Computed values

DFT-r2SCAN run on A15 V3Pd finished: density = 7.79 g/cm³, energy above competing phases = 4 meV/atom, cohesive energy = 4.69 eV/atom, states at Fermi level = 0.87 per eV per atom
DFT-r2SCAN run on V2Mn3Al [Cmmm] finished: net magnetic moment = 0.7 μB/atom
the study of doping limits (r2SCAN+rVV10, against HSE06's band edges) run on InGa2Te3 [C2/m] finished: n-type doping limit below the conduction-band bottom = 0.05 eV, p-type doping limit above the valence-band top = -0.39 eV
r2SCAN+rVV10 run on K3TaSe4 [Pnma] finished: depth of the self-trapped hole's level = 0.45 eV, hole self-trapping energy = 0.081 eV
DFT-r2SCAN run on Y2NiSi [P21/m] finished: net magnetic moment = 0.0 μB/atom
DFT-r2SCAN run on Mg3Rh [P63cm] finished: net magnetic moment = 0.0 μB/atom
G0W0 from r2SCAN, before the exciton run on monoclinic MgWO4 finished: theoretical band gap by G0W0, before the exciton = 5.40 eV
DFT-r2SCAN run on TaNb2Be2 [P4/mbm] finished: volume = 14 Å³/atom